Calculated properties

Calculations on ordered Cd₂Mg₀.₅Zn₀.₅N₂ (#129) (SL with (m, n) = (2, 2)) with SevenNet-l3i5 (machine-learned potential) yield an atomic volume of 15.5 A^3/atom. With DFT-PBE, we obtain for ordered AlSb₀.₅As₀.₅ (#115) (SL with (m, n) = (2, 2)) an atomic volume of 26.8 A^3/atom. With DFT (LDA), we obtain for sodium lanthanum titanate (#123) (remark: doubtful: it includes the strain energy of another functional's geometry) a heat of formation of -3.39 eV/atom. With DFT-r2SCAN, we obtain for Sn2SeS3 (C2) an a-axis lattice constant of 11.61 angstrom, a lattice parameter b of 5.916 angstrom, a c of 6.008 angstrom, a mass density of 3.833 g/cm³, a mean NN distance of 2.433 angstrom and a β (conventional cell) of 119.9 °. With PBE+D3(BJ), we obtain for ordered PtS₀.₅Se₀.₅Te (#156) an atomic volume of 21.1 A^3/atom. With DFT-r2SCAN, we obtain for HfTiN2 (P-3m1) a DOS within ~0.4 eV of EF of 0.386 states/eV per atom. Calculations on MoWN2 (P-3m1) (3 + 3 superlattice) with DFT-PBE yield an atomic volume of 10.1 A^3/atom. With PBE+D3, we obtain for a 2D sheet of BiSbTe₃ (bilayer, one layer rotated by 180°, Te directly above Te) (remark: doubtful) an electron affinity χ of 4.33 eV. With DFT-HSE06, we obtain for a 2D sheet of GST124 (bilayer, one layer rotated by 180°, Te over deeper-lying Te) (remark: doubtful: the step to a band edge, which was taken from another method's bands, may not hold here) an electron affinity χ of 4.13 eV. Calculations on ordered Ta₀.₅Nb₀.₅N (#25) (SL with (m, n) = (2, 2)) with DFT (LDA) yield an electron effective mass of 0.47 m_0. Calculations on ordered Mg₀.₂₅Cd₀.₂₅Zn₀.₅S (#156) (SL with (m, n) = (2, 2)) with DFT-PBE yield an electron effective mass of 0.19 m_0. With DFT-PBEsol, we obtain for HfSnGeSiO8 (Cmm2) (1 + 1 superlattice) an electron effective mass of 0.33 m_0.